formula  symmetry  system  method  remark  result
C3PZr4  R-3m  -  TASK  -  computed band gap 0.00 eV
Co4NiPt  Pmm2  -  PBEsol  -  magnetic moment 1.28 μB per atom
AsCaNi2Si  I4mm  (1 0 0) slab, thickness t = 7.9 Å  HSE06  -  work function 4.20 eV
ZnB2C8N8  -  sheet  HSE06  -  computed widest gap near the Fermi level 6.902 eV; computed gap between filled and empty levels 6.902 eV
Fe3Mg2P  R-3m  neutral missing iron atom (v_Fe), cell size N_atoms = 24  HSE06  not the ground state; doubtful: the cells may be in different spin or electronic states, so their differences needn't come from the stated change  density of states within about 0.4 eV of the Fermi level 0.337 states/eV per atom; spin polarisation near the Fermi level -19.05 %; net spin moment of the cell 27.78 μB
BrCl3W  Immm  -  PET-OMat-S (machine-learned potential)  doubtful: it includes the strain energy of another functional's geometry  formation energy -0.95 eV per atom
AgPd2V  P4/mmm  (1 1 0) slab, thickness t = 3.9 Å  HSE06  -  magnetic moment 0.71 μB per atom
BIr6Zr2  Fm-3m  (1 1 1) slab, thickness t = 13.9 Å  HSE06  -  work function 5.34 eV
Ga4Se3Te  P21/m  -  r2SCAN+D3(BJ)  -  lattice constant a 6.638 Å; lattice constant b 3.840 Å; lattice constant c 16.44 Å
CuGe4Zr2  Cmcm  -  r2SCAN+rVV10  -  density of states within about 0.4 eV of the Fermi level 0.279 states/eV per atom
As2B3InP2  Amm2  neutral phosphorus-on-arsenic antisite (P_As), vs. pure elements, 72 atoms/cell  PBEsol  -  formation energy -0.56 eV
LaPd2RhSn3Y2  Amm2  -  GAM  -  density of states within about 0.2 eV of the Fermi level 0.651 states/eV per atom
Ga2MgPt2Zn2  R-3m  (11-20) slab, thickness t = 4.3 Å  PBEsol  -  density of states within about 0.2 eV of the Fermi level 0.476 states/eV per atom
Ag2ZnF5  Cmcm  (001) surface, 10.6 Å film  r²SCAN  -  surface energy 0.21 J/m²
Cu2In3Mg3Rh  P-62m  -  SOGGA  doubtful: it includes the strain energy of another functional's geometry  formation energy -0.15 eV per atom
Li2O3Zr  Cmmm  (1 0 0) slab, thickness t = 8.4 Å  LDA  -  electron affinity 1.76 eV
Cu3Ni4Zn  I4/mmm  (1 0 0) slab, thickness t = 4.0 Å  r²SCAN  -  computed band gap 0.00 eV
Co5NiV2  I4/mmm  -  r²SCAN  doubtful  volume 10.8 Å³ per atom
D019 InTi3  -  indium-site platinum (Pt_In), on 1 of 6 sublattice sites  LDA  -  density of states within about 0.4 eV of the Fermi level 1.368 states/eV per atom
CaS3Sn2  I4/mmm  -  optB88-vdW  -  elastic Debye temperature 318.8 K
Hf5ZrN6  Cm  neutral N vacancy (site 4 of 6), 36-atom cell, from the pure elements  r2SCAN+D3(BJ)  -  formation energy 3.87 eV
CuMo2Ru  P4mm  -  LDA  -  computed band gap 0.00 eV
HgIn9Ti4  Pm  large pair separation  optPBE-vdW  doubtful: the average over energy may be far from the value at the Fermi level itself, and can even change the other way  density of states within about 0.4 eV of the Fermi level 0.739 states/eV per atom
CoFe9MnPt  P4mm  neutral missing iron atom (v_Fe) (site 3 of 6), vs. pure elements, 24 atoms/cell  PET-OMat-S (machine-learned potential)  -  formation energy 2.09 eV